{"compound": "clean (111) surface of platinum", "system": "reaction Hf(NMe2)4 → Hf(NMe2)3* + NMe2* (Hf(NMe2)4 = tetrakis(dimethylamido)hafnium) at a full inhibitor layer of 3-hexyne (bound by hexyne → C6H9* + ½ H2; 3.0 per nm²), less one molecule per cell,, simulation cell cross-section 1.67 nm²", "method": "rev-vdW-DF2//r2SCAN+rVV10", "remark": "not checked against measurements; an unconfirmed saddle", "energy of the transition state with respect to the separated reactants [eV]": 0.98, "activation energy from the adsorbed state [eV]": 1.88, "ETS(inhibited) − ETS(uninhibited), each at its best site [eV]": 3.54}
{"compound": "zinc-blende GeSi", "space_group": "F4̄3m", "system": "P atom occupying a Si lattice site (PSi)", "method": "DD-RSH-CAM", "remark": "a less sure level; this method missed its lab check", "(0/+) level relative to the valence band maximum [eV]": 1.00, "(0/+) level's depth below the conduction band minimum [eV]": 0.00}
{"compound": "arsenic-substituted AlN in the wurtzite structure at an anion-site concentration of 8.33%", "system": "Al₄₈N₄₄As₄ supercell, cell relaxed to zero stress, no domain walls", "method": "r2SCAN+rVV10", "remark": "not checked against measurements", "stiffness tensor element c11 [GPa]": 359, "stiffness tensor element c12 [GPa]": 131, "stiffness tensor element c13 [GPa]": 93, "stiffness tensor element c33 [GPa]": 366, "stiffness tensor element c44 [GPa]": 107}
{"compound": "the gas-phase dissociation MoO2Cl2(NHMe2)⁺ (in loosely held pieces) → MoO2Cl(NHMe2)⁺ + Cl", "method": "ωB97M-V//ωB97X-D3(BJ)", "remark": "not checked against measurements", "dissociation energy D_0 [eV]": 1.93}
{"compound": "4H-SiC", "space_group": "P63mc", "system": "F on C's site, 4H polytype, charge +3, Cs symmetry", "method": "DFT (r2SCAN)", "shortest F–Si bond length at the defect [Å]": 1.886, "net spin magnetic moment [μ_B]": 0}
{"compound": "pristine (110) facet of Ta", "system": "ordered monolayer of the thiol C10H5F17S (R-SH → RS* + ½ H2, R = 1H,1H,2H,2H-perfluorodecyl), Γ = 2.61 molecules nm⁻², 1/cell", "method": "rev-vdW-DF2", "number of gauche defects in the tails [per cell]": 0, "average number of bonds to the surface [per molecule]": 4, "average distance from the adsorbate's S to the surface Ta atoms it is bonded to [Å]": 2.59}
{"compound": "interstitial F at the Σ9(221)[11̄0] STGB in CsCl-type RuAl", "system": "1.25 at/nm² of solute", "method": "DFT (r2SCAN)", "remark": "not checked against measurements", "E_seg at the most stable site vs. the same site type in bulk RuAl (negative if bound) [eV]": -2.68}
{"compound": "fully passivated Si(100)-2×1 with one OH on each dimer atom along one side of the row and one H on each along the other", "system": "loss peak (mostly the O-H stretch of OH bonded to Si) in the infrared difference spectrum (after less before, reacting groups only, field normal to the surface, 20 cm-1 line width) of the step O-H* + HfCl4 → O-HfCl3* + HCl, supercell cross-section 1.2 nm²", "method": "r2SCAN+rVV10", "remark": "the product may have lower forms", "harmonic wavenumber [1/cm]": 3781}